Computed values

formula	system	theory	remark	result
a-InGaZnO4 (6.9 OH/nm²)	band of the torsion of OH bonded to Mo (mixed with the bend of OH bonded to Mo; one mode per cell) at the reacting site after the step O-MoO2Cl* + H2O → O-MoO2(OH)* + HCl (earlier: MoO2Cl2 binds at O-H and loses Cl as HCl), 1.2 nm² surface cell	PBEsol	not checked against measurements; one small patch, and a learned potential made the glass; the product may have lower forms; rough, from few k-points	absolute IR intensity A per cell (E ∥ surface, both directions summed) 180 km/mol
hydroxylated (101) face of α-cristobalite SiO2 with 4.9 OH nm⁻² present as single silanols	band of the O-H stretch of OH bonded to Hf (the highest in wavenumber of 3 such; one mode per cell) at the reacting site before the step Hf-O-H* + Zr(NMe2)4 → Hf-O-Zr(NMe2)3* + HNMe2 (earlier: HfCl4 binds at O-H and loses Cl as HCl, then H2O replaces the grafted group's Cl with OH, releasing HCl (three times)), 1.6 nm² surface cell	PBEsol	not checked against measurements	IR intensity per cell with the field normal to the surface 110 km/mol
(0001) surface of β-Si3N4 bearing 6.0 NH2 and 6.0 NH per square nanometer	band of the wag of NH2 bonded to Hf and Si (mixed with the rock of NH2 bonded to Si; twist of NH2 bonded to Hf and Si; the higher in wavenumber of 2 such; one mode per cell) at the reacting site after the step N-HfCl(NH2)2* + NH3 → N-Hf(NH2)3* + HCl (earlier: HfCl4 binds at N-H and loses Cl as HCl, then NH3 replaces the grafted group's Cl with NH2, releasing HCl (twice)), 1.5 nm² surface cell	rev-vdW-DF2	not checked against measurements; the product may have lower forms	IR intensity per cell with the field normal to the surface 18 km/mol
clean (0001) surface of ruthenium	band of the skeletal bend at N bonded to two C and two Ru (mixed with the antisymmetric Ru-N stretch of N bonded to two C and two Ru; skeletal bend at Ru bonded to N and 9 Ru; the lower in wavenumber of 2 such; one mode per cell) at the reacting site after the step SiMe3* → SiMe2* + Me* (earlier: SiMe3(NMe2) dissociates at its bond to NMe2), 1.0 nm² surface cell	rev-vdW-DF2	not checked against measurements; the product may have lower forms	IR intensity per cell with the field normal to the surface 0.0 km/mol
hydroxylated α-Al2O3(0001) (15.3 bridging OH/nm²)	band of the rock of CH3 bonded to C (mixed with the twist of CH2 bonded to C and Zn; the higher in wavenumber of 2 such; one mode per cell) at the reacting site after the step O-SiMe3* + ZnEt2 → O-ZnEt* + SiMe3Et (earlier: SiMe3(NMe2) binds at O-H and loses NMe2 as HNMe2), 1.4 nm² surface cell	rev-vdW-DF2	not checked against measurements; the product may have lower forms	IR intensity per cell with the field normal to the surface 0.0 km/mol
bare Mo(110)	band of the skeletal bend at CH bonded to two C and two Mo (mixed with the skeletal bend at C bonded to two C, Mo and N; the higher in wavenumber of 2 such; one mode per cell) at the reacting site after the step aniline → NHPh* + H* (aniline dissociates at a bond to H), 1.1 nm² cell	PBEsol	not checked against measurements; the product may have lower forms	IR intensity per cell with the field normal to the surface 0.7 km/mol
otherwise hydrogen-covered silicon (110) face	band of the antisymmetric deformation of SnH3 bonded to Si (2 modes per cell) at the reacting site after the step SnH4(g) → SnH3* + H* (at two bonded surface atoms (bare Si and bare Si)), 1.3 nm² surface cell	PBEsol	not checked against measurements; the product may have lower forms; rough, from few k-points	absolute IR intensity A per cell (E ∥ surface, both directions summed) 130 km/mol
Cl/Ge(001)-(2×1) (fully covered apart from the reacting sites)	band of the Ge-Si stretch of SiH3 bonded to Ge (one mode per cell) at the reacting site after the step SiH4(g) → SiH3* + H* (at the two atoms of one dimer (bare Ge and bare Ge)), 2.6 nm² surface cell	r²SCAN+rVV10	not checked against measurements; the product may have lower forms	IR intensity per cell with the field normal to the surface 0.1 km/mol